First-principles data

Task: estimate the r2SCAN meta-GGA result for BaCaS2 [R-3m] (+1.6% biaxial strain in the (0001) plane).
Answer: calculated smallest direct gap 2.944 eV